Calculated properties

## cubic Cd<sub>3</sub>HgSe<sub>4</sub> (No. 215), neutral point defect V<sub>Cd</sub>, 32-atom cell, from the pure elements
GGA-PBEsol results
formation energy: 3.1 eV

## cubic O<sub>2</sub>Ti (No. 227), neutral point defect V<sub>Ti</sub>, 24-atom cell, O-rich
GGA-PBE results
formation energy: 8.0 eV

## SrAl2Si2 (P-3m1), neutral Al vacancy, 30-atom cell, from the pure elements
PET-MAD-S 1.6 (machine-learned potential) results
formation energy: 2.8 eV

## trigonal GaIn<sub>3</sub>N<sub>4</sub> (No. 156), neutral point defect In<sub>Ga</sub>, 32-atom cell, from the pure elements
PET-OMat-S+D3(BJ) (machine-learned potential) results
formation energy: 0.7 eV

## hexagonal CGe<sub>3</sub> (No. 186), neutral point defect V<sub>Ge</sub> (next to 1 C), 32-atom cell, C-rich
r²SCAN results
formation energy: 1.5 eV

## NbPdS<sub>6</sub>Ta, neutral point defect Pd<sub>S</sub> (site 1 of 6) in a sheet, 27-atom cell, from the pure elements
PET-OMat-S (machine-learned potential) results
formation energy: 1.9 eV

## Cd2HgS2Se (P3m1), neutral F interstitial, 24-atom cell, from the pure elements
GGA-PBEsol results
remark: doubtful: it includes the strain energy of another functional's geometry
formation energy: -1.5 eV

## trigonal GeSn (No. 156), neutral point defect V<sub>Sn</sub> (site 3 of 3), 24-atom cell, Ge-rich
RPBE results
remark: doubtful: it includes the strain energy of another functional's geometry
formation energy: 0.4 eV

## trigonal AlAsIn<sub>2</sub>Sb<sub>2</sub> (No. 156), neutral point defect H<sub>i</sub>, under +2% of biaxial strain in the (0001) plane (on the ordered crystal's own axes), 24-atom cell, from the pure elements
PET-OMat-S (machine-learned potential) results
formation energy: 0.8 eV

## CuAgBr2 (P-4m2), neutral Ag vacancy, 32-atom cell, from the pure elements
PW91 results
remark: doubtful: it includes the strain energy of another functional's geometry
formation energy: -0.4 eV

## MgS (P3m1), neutral Mg vacancy (site 3 of 8), 64-atom cell, Mg-rich
SevenNet-0 (machine-learned potential) results
formation energy: 5.1 eV

## LuNaSSe (I41md), neutral S-on-Se antisite, 32-atom cell, from the pure elements
MACE-MPA-0 (machine-learned potential) results
formation energy: -0.3 eV

## rhombohedral AlCTiW (No. 160), neutral point defect V<sub>C</sub>, 28-atom cell, from the pure elements
MACE-MPA-0 (machine-learned potential) results
formation energy: 2.1 eV

## monoclinic GeN<sub>4</sub>Si<sub>2</sub> (No. 9), neutral point defect N<sub>Ge</sub>, 28-atom cell, from the pure elements
GGA-PBE results
formation energy: 6.9 eV

## monoclinic As<sub>2</sub>Se<sub>3</sub> (No. 12), neutral point defect V<sub>Se</sub> (site 2 of 3), 30-atom cell, As-rich
r2SCAN+rVV10 results
remark: doubtful: it includes the strain energy of another functional's geometry
formation energy: 0.9 eV

## trigonal MgSe<sub>2</sub>Zn (No. 156), neutral point defect V<sub>Se</sub> (next to 3 Mg and 1 Zn), 36-atom cell, from the pure elements
WC results
remark: doubtful: it includes the strain energy of another functional's geometry
formation energy: 3.7 eV

## cubic Ge<sub>5</sub>N<sub>8</sub>Si (No. 216), neutral point defect V<sub>N</sub> (next to 4 Ge), 28-atom cell, from the pure elements
GGA-PBEsol results
formation energy: 2.4 eV

## monoclinic As<sub>4</sub>BaPd<sub>4</sub>Sr (No. 12), neutral point defect V<sub>As</sub> (site 1 of 2), 30-atom cell, from the pure elements
r²SCAN results
remark: doubtful: it includes the strain energy of another functional's geometry
formation energy: 1.3 eV

## Mo2SeTe3 (P3m1), neutral Mo vacancy (site 1 of 4), 36-atom cell, from the pure elements
rVV10 results
formation energy: 2.9 eV

## rhombohedral As<sub>3</sub>Sn<sub>4</sub> (No. 166), neutral point defect V<sub>As</sub> (site 1 of 2), 28-atom cell, Sn-rich
r²SCAN results
formation energy: 1.3 eV

## hexagonal Cu<sub>2</sub>IN<sub>2</sub>Sc (No. 187), neutral point defect V<sub>Sc</sub>, 24-atom cell, from the pure elements
LAK results
remark: doubtful: it includes the strain energy of another functional's geometry
formation energy: 3.7 eV

## Ga8Se7S (P1), neutral Ga vacancy (site 1 of 8), 32-atom cell, from the pure elements
PET-OMat-S+D3(BJ) (machine-learned potential) results
formation energy: 2.2 eV

## rhombohedral BiGeS<sub>4</sub>Sb (No. 160), neutral point defect Bi<sub>Ge</sub>, 28-atom cell, from the pure elements
LDA results
remark: doubtful: it includes the strain energy of another functional's geometry
formation energy: -0.3 eV

## rhombohedral C<sub>5</sub>Si<sub>4</sub>Sn (No. 160), neutral point defect Sn<sub>Si</sub> (site 3 of 4), 30-atom cell, from the pure elements
GGA-PBE results
formation energy: 2.3 eV

## β-SrSi2 (I41/amd), neutral Si vacancy, 30-atom cell, Sr-rich
GGA-PBE results
formation energy: 0.1 eV

## trigonal As<sub>2</sub>BaPt<sub>2</sub>Sr (No. 164), neutral point defect V<sub>Pt</sub>, 24-atom cell, from the pure elements
GGA-PBEsol results
formation energy: 1.1 eV

## ZrTiSi4 (Amm2), neutral Si vacancy (site 1 of 4), 30-atom cell, from the pure elements
MACE-MPA-0 (machine-learned potential) results
formation energy: 1.2 eV

## MoFe2B4 (Immm), neutral B vacancy (9-fold site), 35-atom cell, from the pure elements
PET-OMat-S (machine-learned potential) results
formation energy: 1.1 eV

## orthorhombic Cd<sub>5</sub>SSe<sub>4</sub> (No. 44), neutral point defect S<sub>Se</sub> (site 2 of 2), 30-atom cell, from the pure elements
PET-OMat-S (machine-learned potential) results
formation energy: 0.0 eV

## rhombohedral RbS<sub>2</sub>Y (No. 166), neutral point defect V<sub>Rb</sub>, 28-atom cell, from the pure elements
GGA-PBEsol results
remark: doubtful: it includes the strain energy of another functional's geometry
formation energy: 3.2 eV

## rhombohedral In<sub>7</sub>Te<sub>10</sub> (No. 155), neutral point defect V<sub>In</sub> (site 3 of 3), 34-atom cell, In-rich
r²SCAN results
remark: doubtful: it includes the strain energy of another functional's geometry
formation energy: 2.3 eV

## trigonal MoS<sub>4</sub>W (No. 164), neutral point defect V<sub>S</sub> (site 3 of 4), 48-atom cell, from the pure elements
LDA results
remark: doubtful: it includes the strain energy of another functional's geometry
formation energy: 3.4 eV